{"formula": "InGa3Al4O12", "sg": "R3", "xc": "MACE-MPA-0 (machine-learned potential)", "remark": "doubtful: the cell and its end members may not have kept one structure", "GaAlO3–InAlO3 mixing energy (R3c endmembers as reference) [meV/atom]": 15.09}
{"formula": "In3GaAl4O12", "sg": "R3", "xc": "MACE-MPA-0 (machine-learned potential)", "remark": "doubtful: the cell and its end members may not have kept one structure", "GaAlO3–InAlO3 mixing energy (R3c endmembers as reference) [meV/atom]": 14.84}